DFT results

According to LDA, Mo$_{5}$Ge$_{3}$C (P6$_{3}$/mcm, no. 193) has a density of states within about 0.4 eV of the Fermi level of 0.728 states/eV per atom.
According to r²SCAN, the (0001) surface of Rh2In3 (P-3m1) (5.5 Å film) has a density of states within about 0.2 eV of the Fermi level of 0.461 states/eV per atom.
According to HSE, Mg$_{2}$SnSiN$_{4}$ (P222$_{1}$, no. 17) has a formation energy of -0.74 eV per atom.
At the BEEF-vdW level, the (110) surface of LaNb$_{2}$O$_{6}$ (C2/m, no. 12) (14.7 Å thick film) shows an ionization energy of 4.03 eV.